We ran rev-vdW-DF2 on Mo3VTe8 (P-6m2) (+1.5% biaxial strain in the (0001) plane) and found that its strain normal to the (0001) plane is -1.173 %.

We ran MACE-MPA-0 (machine-learned potential) on TaWC (C2/m) and found that its bulk modulus is 302 GPa.

When B3N2P (Imm2) (+4.5% shear strain between [001] and [100]) is calculated with GFN1-xTB (tight binding), the energy relative to the unstrained cell is 12.90 meV/atom and the shear stress is 11.76 GPa.

We ran DFT (PBE) on Fe<sub>2</sub>CoPt<sub>3</sub>Ni<sub>2</sub> (Pmm2) (under +6.75% shear between [001] and [010]) and found that its density of states within about 0.2 eV of the Fermi level is 0.682 states/eV per atom, its spin polarisation near the Fermi level is -50.07 %, its largest spin moment on one atom is 3.057 μB, its energy relative to the unstrained cell is 21.42 meV/atom and its shear stress is 7.764 GPa.

We ran PET-OMAD-S+D3(BJ) (machine-learned potential) on ordered MoS<sub>0.75</sub>SeTe<sub>0.25</sub> (Pm) (under uniaxial strain of -0.5% in the [010] direction) and found that its volume is 18.2 Å³ per atom.

We ran r2SCAN+D3(BJ)-ATM on MgZnO2 (R3m) (+2.4% biaxial strain in the (0001) plane, other dimensions held) (remark: doubtful) and found that its hole mass (harmonic mean over directions) is 0.784 m_e.

When ordered Hg<sub>0.5</sub>Zn<sub>0.5</sub>S<sub>0.75</sub>Se<sub>0.25</sub> (P3m1) (-1.2% isotropic strain within the (11-20) plane) is calculated with DFT (PBE), the energy relative to the unstrained cell is 1.977 meV/atom and the mean in-plane stress, positive in tension is -1.033 GPa.

We ran PET-MAD-S 1.6 (machine-learned potential) on Li4AgF5 (I4/mmm) and found that its lowest optical phonon at the zone centre (negative if imaginary) is -152.5 cm⁻¹.

When CsKSnCl6 (F-43m) (-2.4% uniaxial strain along [001]) is calculated with DFT (PBE) (remark: doubtful), the hole mass (harmonic mean over directions) is 1.848 m_e.

We ran HSEsol on TiSn3O8 (Immm) (-4.5% uniaxial strain along [100]) and found that its calculated band gap is 3.58 eV.

We ran r2SCAN meta-GGA on Cu<sub>6</sub>SbAsSe<sub>8</sub> (Amm2) (under biaxial strain of +1.5% in the (001) plane, other dimensions fixed) and found that its mean distance to the nearest neighbour is 2.431 Å, its shortest distance from As to its first shell of neighbours is 2.499 Å and its longest distance from As to its first shell of neighbours is 2.509 Å.

We ran DFT (PBE) on Pb<sub>4</sub>SnS<sub>4</sub>Se (R3m) (-0.8% isotropic strain within the (11-20) plane) and found that its strain normal to the (11-20) plane is 0.601 %.

We ran PET-OMAD-S (machine-learned potential) on Hf<sub>5</sub>SiN<sub>8</sub> (F-43m) and found that its longitudinal speed of sound in a polycrystal is 6.063 km/s, its transverse speed of sound in a polycrystal is 3.251 km/s and its elastic Debye temperature is 469.6 K.

When CsCl-type ZrRu is calculated with revPBE, the density of states within about 0.2 eV of the Fermi level is 0.315 states/eV per atom and the mean Fermi velocity is 5.927 10⁵ m/s.

When Ag<sub>2</sub>HgTiO<sub>4</sub> (P-3m1) is calculated with MACE-MPA-0 (machine-learned potential), the elastic constant C11 is 117.2 GPa, the elastic constant C12 is 60.52 GPa, the elastic constant C13 is 83.98 GPa, the elastic constant C33 is 229.8 GPa and the elastic constant C44 is -12.32 GPa.

When KO4Cl (Pnma) at ambient pressure is measured, the band gap is 6.0 eV (approximate value). When KO<sub>4</sub>Cl (F-43m) (at a pressure of 1.5 GPa) is calculated with GLLB-SC, the calculated band gap is 9.49 eV.